PBE+D3(BJ) run on PtSe2, sheet, two layers, parallel, Se over Se finished: ionization energy = 5.3 eV
PBEsol run on Cu3Te2 in P4mm finished: lattice constant a = 3.994 Å, lattice constant c = 5.904 Å, density = 7.862 g/cm³, mean distance to the nearest neighbour = 2.603 Å, mean distance from Te to its 5 nearest neighbours = 2.653 Å
HSE06@PBE run on WSeTe, atomically thin sheet, two monolayers stacked with a 180° twist, selenium above tellurium (remark: doubtful) finished: electron affinity = 2.9 eV
LDA run on AgLi2Sb in Fm-3m (remark: doubtful: the cell's symmetry or starting geometry may have kept it from a lower structure) finished: density of states within about 0.4 eV of the Fermi level = 0.249 states/eV per atom